Computed values

Task: estimate the DD-PBE0 on r2SCAN geometries result for an Au atom inserted into amorphous Si3N4 (q = +1, midgap Fermi level, mean over the most stable site in each supercell) (remark: not checked against measurements; a learned potential made the glass; the guest binds to a flaw of the glass in some cells; the glass settled further in some cells).
Answer: incorporation energy relative to an isolated Au atom -0.81 eV

Q: What does HSE06//r2SCAN+rVV10 give for initially clean In0.5Ga0.5As(110) after adsorption of 4.1 Cl atoms per nm² (surface area of 1.46 nm² per cell) (remark: a rebuilt layer, which a real surface needn't reach; r2SCAN+rVV10 missed its lab check on level shifts; the alloy is an ordered stand-in)?
A: The VBM of the upper half of the slab vs. vacuum is -6.61 eV and the LUMO level of the upper half of the slab relative to vacuum is -4.82 eV.

Q: What does RPBE ΔSCF on r2SCAN+rVV10 geometries give for a Cl atom (in Cl4Nb; bonded to Nb, and to Ir of the surface; Cl-Nb 2.82 Å, Cl-surface Ir 2.41 Å) of reacted NbCl5 (split into Cl4Nb (on Ir and O) and Cl (on Ir)) on p(2×2)-O/Ir(111) (0.25 ML, fcc hollow) (coverage 0.98 × 10¹⁴ cm⁻²) (remark: not checked against measurements; other products may be lower)?
A: The ΔEB(Cl 2p3/2) + Φ(adsorbate-free surface), relative to the average over 5 Cl bonded to Nb in gaseous NbCl5 is -2.71 eV.

Q: What does PBEsol on HSE06 geometries give for scandium incorporated on the germanium sublattice in rutile germanium dioxide (charge 0, spin 1/2, about Cs symmetry, nucleus: O with 3 Ge at 1.87 to 1.92 Å, 2.55 Å from the atom with the most spin, mean of 2 alike)?
A: The isotropic ¹⁷O hyperfine constant A_iso is -1.57 MHz, the ¹⁷O anisotropic hfi parameter (A∥ − a)/2 is -6.56 MHz, the ¹⁷O quadrupole coupling constant is 7.16 MHz and the integrated spin magnetization in the atom's Voronoi volume is 0.038 electrons.

Task: estimate the HISS result for an O vacancy with 2 La in place of 2 Hf beside it near the interface of amorphous HfO2 on amorphous SiO2 (5.5 Å into the amorphous HfO2 from interface 1) (remark: one site in one model; includes a wider rearrangement of the stack; the same calculation in HSE06 missed its lab check).
Answer: (0/-1) charge transition level above the a-HfO2 VBM 5.25 eV

Task: estimate the r2SCAN+rVV10 result for a surface Zr atom (bonded to 6 O and H; 1.4 Å below the adsorbate-free surface's top heavy atom) beside intact adsorbed SiHMe3 on bare monoclinic ZrO2(-111) (coverage 0.75 per nm²) (remark: at best metastable, as a reacted form is lower).
Answer: distance from Zr to its nearest bonded O neighbour 2.05 Å, longest Zr–O bond length 2.20 Å and bonded Zr–H distance 2.21 Å

Task: estimate the CCSD(T) with measured sublimation enthalpies and rev-vdW-DF2's formation energy of the solid result for the reaction WO2Cl2(g) + 5 SiH3N(CH3)2(g) → WSi2(s) + 5 CH3NCH2(g) + SiCl2(g) + 2 SiO(g) + 10 H2(g).
Answer: ΔH(298 K) of reaction 8.22 eV

Task: estimate the HISS result for H_i near the a-Al2O3/a-SiO2 interface (d = 4.7 Å from interface 1 into a-SiO2, bonding: 1 O (q = +1), 1 Si (q = -1)) (remark: one site in one model; a metastable level in HSE06; the H stays a proton, with its electrons on the stack's own atoms; not converged with the cell's size; the same calculation in HSE06 missed its lab check).
Answer: (0/-1) charge transition level above the a-Al2O3 VBM 4.18 eV

Q: What does HSE06 give for an O-vacancy defect near the SiO2/Si0.25Ge0.75(001) interface, Si0.25Ge0.75 strain-free (1.4 Å into the amorphous SiO2 from interface 1, total charge 0, reaction: Si-Si + H2 → Si-H + H-Si) (remark: one path at one site in one model; the products have a lower arrangement; not checked against measurements)?
A: The reverse barrier is 1.83 eV.

Q: What does PBEsol ΔSCF on r2SCAN+rVV10 geometries give for an F atom (bonded to Ta; F-Ta 1.84 Å) of intact adsorbed TaF5 on H–Si(100)(2×1) with one Si–H bond per dimer atom (coverage 0.85 × 10¹⁴ cm⁻²) (remark: not checked against measurements)?
A: The core-level F 1s binding-energy shift relative to F bonded to Ta in gaseous TaF5, a mean over 5 such atoms is -1.73 eV.

Task: estimate the r2SCAN+rVV10//rev-vdW-DF2 result for the reaction Al(CH3CH(CH2)CH3)2* + Ti(CH3)Cl3* → Al(CH3CH(CH2)CH3)2Cl* + Ti(CH3)Cl2* on Al-terminated Al3Ti(110) (remark: this method puts whole depositions too far uphill; may include the slab's own magnetism).
Answer: ΔE_rxn (species adsorbed separately) 0.15 eV

Q: What does harmonic transition-state theory on RPBE//rev-vdW-DF2 give for the reaction Si3H8* → SiH3SiHSiH3* + H* on Ni/Si-terminated NiSi(111) precovered with 8.6 CO per nm² (1.16 nm² cell) (remark: the surface itself rearranges; the barrier may be too high, as the path starts above the reactants' lowest state; the layer rearranges into a higher form than its reference, and a lower one may exist; the reactant is unbound in this method, so this means little)?
A: The log10 of the forward rate constant in s⁻¹ at 200 °C is -17.2, the log10 of the forward rate constant in s⁻¹ at 300 °C is -12.4 and the log10 of the forward rate constant in s⁻¹ at 400 °C is -8.9.

Q: What does r2SCAN+rVV10 give for the band of the rock of CH3 bonded to C (mixed with the C-C stretch of CH3 bonded to C; the 3rd highest in wavenumber of 3 such; 2 modes per cell) at the reacting site before the step O-H* + O-SiH2(NHtBu)* → (O)2SiH2* + tBuNH2 (earlier: SiH2(NHtBu)2 binds at O-H and loses NHtBu as tBuNH2) on amorphous InGaZnO4 with 6.9 OH/nm² (in-plane cell area of 1.2 nm²) (remark: such values missed their lab check in r2SCAN+rVV10; one small patch, and a learned potential made the glass)?
A: The ω_harm (lowest mode of the band) is 938 cm^-1 and the highest harmonic frequency in the band is 966 cm^-1.

Q: What does r2SCAN+rVV10//rev-vdW-DF2 give for Si3H8* → SiH3SiHSiH3* + H* on Co/Si-terminated CoSi(100) with 1.3 iPr-amd per nm² (1.56 nm² cell, iPr-amd: N,N'-diisopropylacetamidinate) (remark: the same calculation in rev-vdW-DF2 missed its lab check on clean surfaces' barriers; the slab's lower magnetic state isn't used; the clean surface's cell may differ in width; the clean surface's value is doubtful)?
A: The transition-state destabilization relative to the clean surface, both energies referenced to the gas (positive = less stable) is 0.22 eV.

Task: estimate the HSE06 result for a near-interface hydrogen interstitial in SiO2/Si(001) model 2 (1.1 Å on the Si side of interface 1, coordinated by 2 Si at charge +1 and by 1 Si at charge -1) (remark: one site in one model; its depth differs with its charge).
Answer: total spin moment in charge state -1 0.00 μB, distance from the H atom to its nearest bonded neighbor, Si, in the -1 charge state 1.631 Å and IAO atomic charge of H for the defect in charge state -1 -0.23 e

Task: estimate the HSE06 on r2SCAN geometries result for an O atom (bonded to 3 Ga; 2.57 Å from the defect) at interstitial H (charge -1; as H on metal; nearest metals Ga at 1.6 Å, Ga at 2.0 Å, Ga at 2.5 Å, Ga at 3.1 Å and Zn at 3.4 Å) in a-GaZnO (Ga:Zn = 2:1) (remark: such values missed their lab check; a learned potential made the glass; usually not the lowest form at this charge).
Answer: C_Q(¹⁷O) 6.00 MHz